Calculated properties

Formula	Space group	Case	Functional	Remark	Result	measured
Mg3Y3PtSi2	P-62m	-	PBEsol	-	shear modulus (Hill average) 55.31 GPa; Young's modulus (Hill average) 135.5 GPa; elastic constant C11 142.1 GPa; elastic constant C12 40.15 GPa; elastic constant C13 60.07 GPa; elastic constant C33 133.3 GPa	-
Pb2CdS3	P-3m1	-	PBEsol	without LO-TO splitting	highest zone-center phonon frequency 244 cm-1	-
Pb2CdTeO6	Fm-3m	-	r²SCAN	doubtful	hole mass (harmonic mean over directions) 1.723 m_e	-
ringwoodite (Mg2SiO4)	-	uniaxial [111] strain of +3%, laterally clamped	LDA	-	theoretical smallest direct gap 4.943 eV	unstrained Mg2SiO4 (forsterite, Pnma): band gap = 8.7 eV (300 K, normal-incidence specular reflectance)